Crystal & Space group & Case & Theory & Remark & Result \\
\hline
trigonal RbBaBiF6 & P3 & - & DFT-r2SCAN & - & heat of formation -3.2 eV atom⁻¹ \\
orthorhombic ZrIrGe & Pnma & - & DFT-r2SCAN & - & total magnetic moment per atom 0.0 μB/atom \\
hexagonal ReSiB2P3 & P6_3mc & (10-13) surface plane & DFT-r2SCAN & may be polar & surface energy per unit area 2.2 J m⁻² \\
Zr in MFS-type silica with 2 Ge & - & - & our DFT code (PBE-D3) & - & E_bind(CH3CN) 123 kJ/mol; calculated density 2.03 g/cm3; diameter of the largest sphere that can pass through the pores 4.1 Å \\
Rb4In2O3 & C2/m & - & DFT-HSE06 & - & calculated bandgap 1.1 eV \\
tetragonal NaLaS2 & I4_1/amd & - & PET-MAD, in a cluster expansion on structures that the potential relaxed and DFT didn't & - & disordering temperature from a cluster expansion fitted to a machine-learning potential 1099 K; temperature for complete loss of chemical long-range order from an MLIP cluster expansion (CE) 1118 K; cluster-expansion antisite content at 1000 K based on a machine-learning force field 1.3 %; cluster-expansion ordering energy based on a machine-learned interatomic potential 65 meV/atom \\
cubic LaIr & Fm-3m & - & DFT-PBE & - & heat of formation -0.4 eV atom⁻¹ \\
rhombohedral RbSnCl3 & R3c & - & r2SCAN+rVV10 & - & V/N 32 Å^3/atom \\
monoclinic LiAuO2 & C2/m & - & DFT-r2SCAN & - & calculated bandgap 1.7 eV \\
rhombohedral CaBiO2Cl & R-3m & - & DFT-HSE06 & - & calculated minimum direct energy gap 3.28 eV \\
tetragonal Ti3N2 & I4/mmm & - & DFT-r2SCAN & - & V/N 11 Å^3/atom \\
cubic ThIrSb & F-43m & - & r2SCAN+D4 & - & calculated density 11.97 g/cm3 \\
MoS2, doped with 10^17 cm⁻³ Nb, grown at 700 °C with anion share 0 & - & - & VASP (PBEsol) & an upper limit & log10 of the number of compensating elementary charges per cm³ 12 \\
tetragonal ScHfV2Si2 & P4mm & - & DFT-r2SCAN & - & heat of formation -0.7 eV atom⁻¹ \\
rhombohedral Pm2SnI2 & R-3m & - & r2SCAN+rVV10 & - & sliding energy barrier 1.35 meV Å⁻² \\
hexagonal GaHf11N12 & P-62m & - & DFT-r2SCAN & - & heat of formation -1.8 eV atom⁻¹ \\
monoclinic Ca2LuNbO6 & P2_1/c & - & DFT-r2SCAN & - & total magnetic moment per atom 0.0 μB/atom \\
trigonal Y2CF2 & P-3m1 & - & DFT-HSE06 & - & total magnetic moment per atom 0.0 μB/atom \\
hexagonal KZnP & P6_3/mmc & - & DFT-HSE06 & - & calculated minimum direct energy gap 1.77 eV \\
Si: the Si(001) surface with 3 F added, structure 29a366 & - & - & our DFT code (PBEsol) & - & energy relative to the starting structure -0.75 eV \\
GaSe doped with cadmium (10^16.6 cm⁻³) and oxygen (10^16 cm⁻³) at a growth temperature of 750 °C and an anion share of 1 & - & - & HSE06 defect energies in mass-action equilibrium & - & log10 p (cm^-3) 15.55; log10 of the number of compensating elementary charges per cm³ 13.67 \\
GaN:Ba & - & - & VASP (HSE06 on PBE+U geometries) & - & defect level position above Ev 1.312 eV; T_peak (DLTS) 642 K; energy of the luminescence band 1.50 eV; Cn,rad 0.0751 10⁻¹³ cm³/s \\
tetragonal EuCo2GeSi & I4mm & - & DFT-r2SCAN & the magnetic order is undecided & max. atomic moment 6.66 μ_B; saturation magnetization 0.00 T; abs((N_↑ − N_↓)/(N_↑ + N_↓)) at EF 0.0 %; energy advantage of parallel spin alignment over the best alternative arrangement -1 meV per magnetic atom \\
cubic Bi3ReO8 & I2_13 & - & DFT-HSE06 & - & calculated bandgap 3.9 eV \\